Computed values

Q: What does LAK on r²SCAN geometries give for an O atom (bonded to 1 In and 2 Ga; 3.03 Å from the defect) at interstitial H (charge -1; as a hydroxyl; nearest metals Ga at 2.2 Å, Zn at 2.3 Å, Ga at 2.7 Å, Ga at 2.7 Å and In at 3.0 Å) in amorphous InGaZnO4 (remark: such values missed their lab check; a learned potential made the glass; metals trap two of the electrons, and in HSE06 such forms are almost never as stable as charge +1)?
A: The ¹⁷O quadrupole coupling constant (C_Q) is 4.81 MHz.